DFT results

According to r2SCAN meta-GGA, Y2Pd3Ag4 (space group C2/m) has an average Bader volume of Y of 14.2 Å³, an average Bader volume of Pd of 20.4 Å³ and an average Bader volume of Ag of 19.2 Å³.

According to r²SCAN+rVV10, LaSbTe (space group P4/nmm) has an average Bader volume of La of 22.5 Å³, an average Bader volume of Sb of 32.0 Å³ and an average Bader volume of Te of 38.7 Å³.

At the r²SCAN+rVV10 level, TlNpBr4 (space group C2/c) shows an average Bader volume of Tl of 33.2 Å³, an average Bader volume of Np of 22.2 Å³ and an average Bader volume of Br of 38.7 Å³.

According to r²SCAN+rVV10, Tl3AcSc2Te6 (space group C2/m) has an average Bader volume of Tl of 32.2 Å³, an average Bader volume of Sc of 12.3 Å³, an average Bader volume of Ac of 26.9 Å³ and an average Bader volume of Te of 43.2 Å³.

At the r2SCAN meta-GGA level, K3DySi2O7 (space group P6_3/mcm) shows an average Bader volume of K of 19.6 Å³, an average Bader volume of Dy of 13.7 Å³, an average Bader volume of Si of 2.8 Å³ and an average Bader volume of O of 17.0 Å³.

At the r²SCAN+rVV10 level, C20H39N5O7 (space group P1) shows an average Bader volume of C of 7.6 Å³, an average Bader volume of H of 5.8 Å³, an average Bader volume of O of 17.8 Å³ and an average Bader volume of N of 10.5 Å³.

At the r²SCAN+U+rVV10 level, MnP5O15 (space group P2_1/m) shows an average Bader volume of Mn of 6.5 Å³, an average Bader volume of P of 2.9 Å³ and an average Bader volume of O of 16.4 Å³.

At the r2SCAN meta-GGA level, ZrIrGa (space group Pnma) shows an average Bader volume of Zr of 13.6 Å³, an average Bader volume of Ir of 24.3 Å³ and an average Bader volume of Ga of 13.8 Å³.

According to r2SCAN meta-GGA, Er2Rh3Ge (space group R-3m) has an average Bader volume of Er of 15.1 Å³, an average Bader volume of Rh of 19.3 Å³ and an average Bader volume of Ge of 15.4 Å³.

At the r2SCAN meta-GGA level, ScNiAs (space group Pnma) shows an average Bader volume of Sc of 10.6 Å³, an average Bader volume of Ni of 13.6 Å³ and an average Bader volume of As of 21.2 Å³.

At the r2SCAN meta-GGA level, SrNiCuSi2 (space group I-4m2) shows an average Bader volume of Sr of 16.8 Å³, an average Bader volume of Ni of 15.2 Å³, an average Bader volume of Cu of 14.8 Å³ and an average Bader volume of Si of 18.6 Å³.

According to r2SCAN meta-GGA, Ba5SrIn4 (space group P4/mmm) has an average Bader volume of Ba of 34.2 Å³, an average Bader volume of Sr of 66.5 Å³ and an average Bader volume of In of 48.8 Å³.

According to r2SCAN meta-GGA, Fr2RbGaF6 (space group Fm-3m) has an average Bader volume of Fr of 38.0 Å³, an average Bader volume of Rb of 23.6 Å³, an average Bader volume of Ga of 6.5 Å³ and an average Bader volume of F of 15.2 Å³.

At the r²SCAN+rVV10 level, Ba6RhI3Br2 (space group C2/m) shows an average Bader volume of Ba of 31.8 Å³, an average Bader volume of Rh of 49.8 Å³, an average Bader volume of I of 53.2 Å³ and an average Bader volume of Br of 40.6 Å³.

At the r2SCAN meta-GGA level, YPd12In3 (space group P4/mmm) shows an average Bader volume of Y of 13.1 Å³, an average Bader volume of Pd of 17.0 Å³ and an average Bader volume of In of 14.7 Å³.

According to r²SCAN+rVV10, RhSnS3 (space group P2_1/m) has an average Bader volume of Rh of 14.2 Å³, an average Bader volume of Sn of 17.4 Å³ and an average Bader volume of S of 22.4 Å³.